Calculated properties

Formula & Symmetry & Functional & Bulk modulus [GPa] \\
\hline
Ge2InSb & I-42d, no. 122 & SevenNet-l3i5 (machine-learned potential) & 46 \\
Cd2MgTe6Zn3 & P1, no. 1 & SevenNet-0 (machine-learned potential) & 37 \\
Ag3CuSc4 & Im-3m, no. 229 & DFT (LDA) & 105 \\
InLaSe3 & P2_1/m, no. 11 & DFT-PBEsol & 43 \\
ordered SnS0.2Se0.4Te0.4 & R3m, no. 160 & DFT-PBEsol & 53 \\
CoGeN2 & P6_3/mmc, no. 194 & vdW-DF2 & 143 \\
CuLuOS & Cmme, no. 67 & DFT-PBEsol & 97 \\
Ga5InSb6 & Pmm2, no. 25 & DFT-PBEsol & 49 \\
AlCu2Mg2 & Immm, no. 71 & MACE-MPA-0 (machine-learned potential) & 69 \\
Cu2O2Sn & C2/c, no. 15 & PET-MAD-S 1.6 (machine-learned potential) & 74 \\
BaH8PdPtSr & Cm, no. 8 & DFT-PBEsol & 39 \\
ordered In0.5Al0.5P0.25Sb0.75 & Pmm2, no. 25 & DFT-PBEsol & 53 \\
AlN4Sc2Y & R-3m, no. 166 & PET-OMat-S (machine-learned potential) & 190 \\
Al3Cu6Mo2Ta & Cmmm, no. 65 & DFT-PBEsol & 178 \\
AgAu3Nb & Cm, no. 8 & DFT-PBEsol & 176 \\
Mg5Ni & P4/mmm & DFT-HSE06 & 46 \\